Simulation summary

TASK run on near-interface Cu_In plus H in an a-HfO2/a-In2O3 stack, 3.2 Å deep in a-In2O3, measured from interface 1 (remark: one site in one model; a metastable level in HSE06; the glass itself may hold the carrier; its depth differs with its charge; not checked against measurements) finished: thermodynamic transition level ε(+1/0) relative to the valence band maximum of amorphous In2O3 = 1.03 eV